First-principles data

Within ωB97X-D3(BJ), the product complex of the gas-phase reaction CH3CH2SH + Si(OH)3(Si(OH)3) → SiH(OH)3 + Si(OH)3(SCH2CH3) (singlet; second reactant: a molecular model of an oxygen vacancy, which is an Si-Si bond; surface modeled: silica) is found to have a relative entropy at 298 K and 1 bar (vs. separated reactants) of -182.0 J/(mol K) and a Hirshfeld fragment charge (first reactant) of -0.12 e.